[a mean-field microkinetic model on r²SCAN+rVV10//rev-vdW-DF2 (worse than guessing on published processes)] thermal ALD of TiN on N/Ti-terminated TiN(100) using TiF4 and then N2H4, doses: 10 Pa for 2 s then 100 Pa for 10 s, with 5 s purges (remark: this model missed its lab check; the model lacks some of a nitride's states, so a lack of growth may be false; no growth of TiN; that may be false, as this functional puts deposition too far uphill): net areal density of N atoms added per cycle at 100 °C = 0.00 atoms/nm², net areal density of Ti atoms added per cycle at 100 °C = 0.00 atoms/nm², net areal density of N atoms added per cycle at 200 °C = 0.00 atoms/nm², net areal density of Ti atoms added per cycle at 200 °C = 0.00 atoms/nm², net areal density of N atoms added per cycle at 300 °C = 0.00 atoms/nm², net areal density of Ti atoms added per cycle at 300 °C = 0.00 atoms/nm²